Simulation summary

At the DD-RSH-CAM level, a Ti substitutional on Al (TiAl) in ordered Ga₀.₅Al₀.₅Sb [P-4m2, No. 115] (an ordered alloy) (remark: spin-orbit coupling matters here, and is left out; less sure for a partly filled d or f shell; this method missed its lab check) shows a (0/1-) charge transition level above the VBM of 0.62 eV and a (0/1-) charge transition level below the CBM of 0.54 eV.